We ran DFT (PBEsol) on the (1 0 0) facet of Fe2Pd6Cu (space group Fmmm, No. 69) (3.9 Å thick film) and found that its density of states within about 0.2 eV of the Fermi level is 0.663 states/eV per atom, its spin polarisation near the Fermi level is -35.66 % and its largest spin moment on one atom is 3.266 μB.
When a neutral Ge antisite on the Ca site (8-fold site) in Ca4Ag3Ge (space group R-3m, No. 166) (32-atom supercell, elemental reference states) is calculated with r2SCAN meta-GGA, the formation energy is 1.24 eV.
We ran DFT-LDA on RbScO2 (space group I-42d, No. 122) (remark: doubtful: it includes the strain energy of another functional's geometry) and found that its formation energy is -2.99 eV/atom.
When the (0001) facet of Au2AgZn4 (space group R-3m, No. 166) (20.7 Å thick film) is calculated with r²SCAN+SOC, the surface energy is 0.93 J/m2.
We ran BLYP on a neutral Ge antisite on the Ca site in Ca2RuNiGe2 (space group P-4m2, No. 115) (24-atom supercell, elemental reference states) (remark: doubtful: it includes the strain energy of another functional's geometry) and found that its formation energy is 1.59 eV.
We ran HISS on the (1 1 0) facet of Mg2MnGaN4 (space group Pmn21, No. 31) (8.5 Å thick film) and found that its net magnetic moment is 0.25 μB/atom.
When Sb on the Pb site (9-fold site) in Th5Pb4 (space group P63/mcm, No. 193) (substitution level 1/16) is calculated with SCAN+rVV10 (remark: doubtful: it includes the strain energy of another functional's geometry), the substitution energy is -0.83 eV.
When Ga on the Ge site (site 1 of 3) in MnFe6Ge6 (space group P6/mmm, No. 191) (5.56% Ga doping) is calculated with DFT (PBEsol), the density of states within about 0.4 eV of the Fermi level is 0.846 states/eV per atom, the spin polarisation near the Fermi level is -48.51 %, the net spin moment of the cell is 37.23 μB and the largest spin moment on one atom is 3.647 μB.